Calculations on a (001) film of Pt2NiCu3 (about 11 Å thick (on the ordered crystal's own axes), with Co for the outermost Cu) with DFT-PBEsol yield a work function of 5.33 eV.

Calculations on orthorhombic Al8CuRu3(010) (Immm, #71) (4.2 Å film) with DFT-HSE06 (remark: doubtful) yield a work function of 3.69 eV.

Calculations on orthorhombic Al6Cu2RuW(010) (Amm2, #38) (6.4 Å film) with DFT-PBEsol yield a work function of 4.58 eV.

With DFT-r2SCAN, we obtain for the (110) surface of W2Mo13 (P-1) (8.4 Å film) (remark: doubtful: a label or description may not fit the structure that was computed) a work function of 3.66 eV.

Calculations on monoclinic Ca8Sr4Ba(100) (C2/m, #12) (6.3 Å film) with DFT-PBEsol yield a work function of 2.66 eV.

Calculations on monoclinic AlAuMgCa(001) (C2/m, #12) (7.6 Å film) with HSE12s yield a work function of 3.24 eV.

With r²SCAN+rVV10, we obtain for cubic InAgAuCa(110) (F-43m, #216) (4.9 Å film) a work function of 3.17 eV.

With OFR2, we obtain for tetragonal NiRu4Y5(110) (P4/mmm, #123) (4.8 Å film) a work function of 3.00 eV.